According to DFT (PBE), a (110)-oriented half-Heusler PtMnSb surface (8.7 Å slab) (remark: doubtful: it includes the strain energy of another functional's geometry) has a surface energy σ of 1.0 J/m^2.